When Os impurity in molybdenum monocarbide in P-6m2 (rich limits set by the pure elements or spontaneous vacancies, ignoring other compounds) is calculated with r2SCAN (remark: not checked against measurements), the Mo-rich equilibrium activation enthalpy of interstitial diffusion, with its most stable site as the zero of energy is 10.38 eV and the C-rich equilibrium activation enthalpy of interstitial diffusion, with its most stable site as the zero of energy is 10.81 eV. We ran optB86b-vdW on r²SCAN geometries on dissolved Nb in RhSi in Pnma (rich limits set by the pure elements or spontaneous vacancies, ignoring other compounds) (remark: not checked against measurements) and found that its Rh-rich equilibrium activation enthalpy of interstitial diffusion, with its most stable site as the zero of energy is 4.04 eV and its Si-rich equilibrium activation enthalpy of interstitial diffusion, with its most stable site as the zero of energy is 4.49 eV. When Sb impurity in pentatitanium trisilicide in P63/mcm (rich limits set by the pure elements or spontaneous vacancies, ignoring other compounds) is calculated with optB86b-vdW on r²SCAN geometries (remark: not checked against measurements), the Ti-rich equilibrium activation enthalpy of interstitial diffusion, with its most stable site as the zero of energy is 4.49 eV and the Si-rich equilibrium activation enthalpy of interstitial diffusion, with its most stable site as the zero of energy is 2.95 eV. We ran r2SCAN on dissolved Au in Nb4N3 in I4/mmm (rich limits set by the pure elements or spontaneous vacancies, ignoring other compounds) (remark: not checked against measurements) and found that its Nb-rich equilibrium activation enthalpy of interstitial diffusion, with its most stable site as the zero of energy is 5.15 eV and its N-rich equilibrium activation enthalpy of interstitial diffusion, with its most stable site as the zero of energy is 6.78 eV. We ran r2SCAN on Os impurity in ditungsten carbide in P-31m (rich limits set by the pure elements or spontaneous vacancies, ignoring other compounds) (remark: not checked against measurements) and found that its W-rich equilibrium activation enthalpy of interstitial diffusion, with its most stable site as the zero of energy is 5.50 eV and its C-rich equilibrium activation enthalpy of interstitial diffusion, with its most stable site as the zero of energy is 5.54 eV. When Mn impurity in hafnium carbide in Fm-3m (rich limits set by the pure elements or spontaneous vacancies, ignoring other compounds) is calculated with RPBE on r²SCAN geometries (remark: not checked against measurements), the Hf-rich equilibrium activation enthalpy of interstitial diffusion, with its most stable site as the zero of energy is 4.78 eV and the C-rich equilibrium activation enthalpy of interstitial diffusion, with its most stable site as the zero of energy is 5.90 eV. We ran RPBE on r²SCAN geometries on Fe impurity in ditantalum nitride in P-31m (rich limits set by the pure elements or spontaneous vacancies, ignoring other compounds) (remark: not checked against measurements) and found that its Ta-rich equilibrium activation enthalpy of interstitial diffusion, with its most stable site as the zero of energy is 3.96 eV and its N-rich equilibrium activation enthalpy of interstitial diffusion, with its most stable site as the zero of energy is 5.14 eV. When Mn impurity in tantalum nitride in P-6m2 (rich limits set by the pure elements or spontaneous vacancies, ignoring other compounds) is calculated with r2SCAN (remark: not checked against measurements), the Ta-rich equilibrium activation enthalpy of interstitial diffusion, with its most stable site as the zero of energy is 9.79 eV and the N-rich equilibrium activation enthalpy of interstitial diffusion, with its most stable site as the zero of energy is 12.45 eV.